Simulation summary

Calculations on the aqueous conversion of [Sr(C2HO4)(H2O)6]⁺ (dodecahedral, singlet, ligand bound by 2 carboxyl O, protonated at carboxyl O) to [Sr(C2HO4)(H2O)7]⁺ (dodecahedral, singlet, ligand bound by 1 carboxyl O, protonated at carboxyl O) (balanced by liquid water; ligand, in any protonation state: oxalate) with PBE0-D3(BJ)/SMD//B3LYP-D4 with no outer waters (remark: not checked against measurements) yield a standard Gibbs energy change (ΔG°, 25 °C) of 15.2 kJ/mol.

Calculations on the aqueous conversion of [Sn(C6H4O2)(OH)]⁻ (distorted trigonal pyramidal, singlet, ligand bound by 2 phenolic O) to [Sn(C6H5O2)(OH)2]⁻ (trigonal pyramidal, singlet, ligand bound by 1 phenolic O, protonated at phenolic O) (balanced by liquid water; ligand, in any protonation state: catecholate) with LC-ωPBE-D3(BJ)/SMD//B3LYP-D4 with no outer waters (remark: not checked against measurements) yield a standard Gibbs energy change (ΔG°, 25 °C) of 31.2 kJ/mol.

With ωB97M-V/SMD//B3LYP-D4 with no outer waters, we obtain for the aqueous conversion of [Sn(C6H5O2)(H2O)2]⁺ (distorted seesaw, singlet, ligand bound by 1 phenolic O and 1 phenolic OH, protonated at coordinated phenolic O) to [Sn(C6H5O2)(H2O)3]⁺ (seesaw, singlet, ligand bound by 1 phenolic O, protonated at phenolic O) (balanced by liquid water; ligand, in any protonation state: catecholate) (remark: not checked against measurements) a standard Gibbs energy change (ΔG°, 25 °C) of 19.2 kJ/mol.

Calculations on the aqueous conversion of [Bi(NH2OH)(OH)(H2O)5]²⁺ (capped octahedral, singlet, ligand bound by 1 amine N, protonated at O on N) to [Bi(NH2OH)(OH)(H2O)5]²⁺ (pentagonal bipyramidal, singlet, ligand bound by 1 O on N, protonated at amine N) (ligand, in any protonation state: hydroxylamine) with ωB97M-V/SMD//B3LYP-D4 with 12 explicit outer waters and a learned potential's vibrations (remark: not checked against measurements; unsure by about 10 kJ/mol) yield a standard Gibbs energy change (ΔG°, 25 °C) of 14.0 kJ/mol.

With PBE0-D3(BJ)/SMD//B3LYP-D4 with no outer waters, we obtain for the aqueous conversion of [Zn(C5H7O2)2(H2O)2] (octahedral, singlet, ligand bound by 4 carbonyl O) to [Zn(C5H7O2)2] (tetrahedral, singlet, ligand bound by 4 carbonyl O) (balanced by liquid water; ligand, in any protonation state: acetylacetonate) (remark: not checked against measurements) a standard Gibbs energy change (ΔG°, 25 °C) of -9.3 kJ/mol.

With ωB97M-V/SMD//B3LYP-D4 with no outer waters, we obtain for the aqueous conversion of [Mn(SO4)(H2O)5]⁺ (octahedral, quintet, ligand bound by 1 sulfuryl O) to [Mn(HSO4)(OH)(H2O)4]⁺ (octahedral, quintet, ligand bound by 1 sulfuryl O, protonated at sulfuryl O) (balanced by liquid water; ligand, in any protonation state: sulfate) (remark: not checked against measurements) a standard Gibbs energy change (ΔG°, 25 °C) of 0.4 kJ/mol.

With ωB97M-V/SMD//B3LYP-D4 with 12 explicit outer waters and a learned potential's vibrations, we obtain for the aqueous conversion of [TiO(C2H4NO2)2(OH)2]²⁻ (octahedral, singlet, ligand bound by 2 amine N and 1 carboxyl O) to [TiO(C2H4NO2)2(OH)2]²⁻ (octahedral, singlet, ligand bound by 1 amine N and 2 carboxyl O) (ligand, in any protonation state: glycinate) (remark: not checked against measurements; unsure by about 10 kJ/mol) a standard Gibbs energy change (ΔG°, 25 °C) of 6.0 kJ/mol.

Calculations on the aqueous conversion of [Sc(C2H4NO2)(OH)(H2O)4]⁺ (pentagonal bipyramidal, singlet, ligand bound by 1 amine N and 1 carboxyl O) to [Sc(C2H4NO2)(OH)(H2O)5]⁺ (dodecahedral, singlet, ligand bound by 1 amine N and 1 carboxyl O) (balanced by liquid water; ligand, in any protonation state: glycinate) with ωB97M-V/SMD//B3LYP-D4 with 12 explicit outer waters and a learned potential's vibrations (remark: not checked against measurements; unsure by about 10 kJ/mol) yield a standard Gibbs energy change (ΔG°, 25 °C) of 19.0 kJ/mol.

Calculations on the aqueous conversion of [Sr(H3SiO4)(OH)(H2O)6] (distorted dodecahedral, singlet, ligand bound by 1 OH, protonated at O ×2 and coordinated O) to [Sr(H2SiO4)(H2O)6] (dodecahedral, singlet, ligand bound by 2 O, protonated at O ×2) (balanced by liquid water; ligand, in any protonation state: silicate) with r²SCAN-D4/SMD//B3LYP-D4 with no outer waters (remark: not checked against measurements) yield a standard Gibbs energy change (ΔG°, 25 °C) of 8.0 kJ/mol.

Calculations on the aqueous conversion of [Hg(C2HO4)(H2O)5]⁺ (octahedral, singlet, ligand bound by 1 carboxyl O, protonated at carboxyl O) to [Hg(C2HO4)(H2O)4]⁺ (trigonal bipyramidal, singlet, ligand bound by 1 carboxyl O, protonated at carboxyl O) (balanced by liquid water; ligand, in any protonation state: oxalate) with ωB97M-V/SMD//B3LYP-D4 with no outer waters (remark: not checked against measurements) yield a standard Gibbs energy change (ΔG°, 25 °C) of 10.6 kJ/mol.

Calculations on the aqueous conversion of [WO(C2H3O2)(OH)2(H2O)2] (distorted octahedral, doublet, ligand bound by 1 carboxyl O) to [WO(C2H3O2)(OH)2(H2O)] (trigonal bipyramidal, doublet, ligand bound by 1 carboxyl O) (balanced by liquid water; ligand, in any protonation state: acetate) with r²SCAN-D4/SMD//B3LYP-D4 with no outer waters (remark: not checked against measurements) yield a standard Gibbs energy change (ΔG°, 25 °C) of 16.2 kJ/mol.

Calculations on the aqueous conversion of [Ce(H2PO4)2(H2O)6]⁺ (square antiprismatic, doublet, ligand bound by 2 phosphoryl O, protonated at phosphoryl O ×4) to [Ce(H2PO4)2(H2O)5]⁺ (pentagonal bipyramidal, doublet, ligand bound by 2 phosphoryl O, protonated at phosphoryl O ×4) (balanced by liquid water; ligand, in any protonation state: phosphate) with PBE0-D3(BJ)/SMD//B3LYP-D4 with no outer waters (remark: not checked against measurements) yield a standard Gibbs energy change (ΔG°, 25 °C) of 13.3 kJ/mol.

Calculations on the aqueous conversion of [Ti(H3SiO4)2(OH)3(H2O)]⁻ (octahedral, singlet, ligand bound by 2 O, protonated at O ×6) to [TiO(H3SiO4)2(OH)]⁻ (tetrahedral, singlet, ligand bound by 2 O, protonated at O ×6) (balanced by liquid water; ligand, in any protonation state: silicate) with ωB97M-V/SMD//B3LYP-D4 with no outer waters (remark: not checked against measurements) yield a standard Gibbs energy change (ΔG°, 25 °C) of -19.1 kJ/mol.

Calculations on the aqueous conversion of [CuF(H2O)5]²⁺ (octahedral, triplet) to [CuF(H2O)5]²⁺ (octahedral, singlet) with LC-ωPBE-D3(BJ)/SMD//B3LYP-D4 with no outer waters (remark: not checked against measurements) yield a standard Gibbs energy change (ΔG°, 25 °C) of 63.9 kJ/mol.

Calculations on the aqueous conversion of [Ge(C2H4O2)(OH)(H2O)]⁺ (distorted trigonal pyramidal, singlet, ligand bound by 1 carboxyl O, protonated at carboxyl O) to [Ge(C2H4O2)(OH)(H2O)2]⁺ (seesaw, singlet, ligand bound by 1 carboxyl O, protonated at carboxyl O) (balanced by liquid water; ligand, in any protonation state: acetate) with r²SCAN-D4/SMD//B3LYP-D4 with no outer waters (remark: not checked against measurements) yield a standard Gibbs energy change (ΔG°, 25 °C) of 12.0 kJ/mol.

With LC-ωPBE-D3(BJ)/SMD//B3LYP-D4 with no outer waters, we obtain for the aqueous conversion of [WO(C2HO4)(C2O4)2(H2O)]⁻ (pentagonal bipyramidal, singlet, ligand bound by 5 carboxyl O, protonated at carboxyl O) to [WO(C2HO4)(C2O4)2]⁻ (pentagonal bipyramidal, singlet, ligand bound by 6 carboxyl O, protonated at carboxyl O) (balanced by liquid water; ligand, in any protonation state: oxalate) (remark: not checked against measurements) a standard Gibbs energy change (ΔG°, 25 °C) of -5.3 kJ/mol.